First-principles data

Ru(0001) (clean surface), reaction [C12H28NSi]* + HfCl4 → Cl* + [C12H28NSi]HfCl3* at a full inhibitor layer of (dimethylamino)dimethyl(octyl)silane (bound by SiMe2(nOct)(NMe2) → SiC12H28N* + ½ H2; 1.9 per nm²), less one molecule per cell,, surface cell area 1.57 nm²
functional: rev-vdW-DF2//r2SCAN+rVV10
remark: not checked against measurements; from a constrained structure, not a true saddle; the reference layer relaxed to a lower form
transition-state energy (relative to the separated reactants): 0.45 eV
activation barrier (from the adsorbed state): 0.86 eV